DFT results

At the WC level, K6AsBi (P-6m2) shows a bulk modulus of 14 GPa.
According to DFT (r2SCAN), FeCo2Pt5 (Cmmm) has a volume of 14.1 Å³/atom.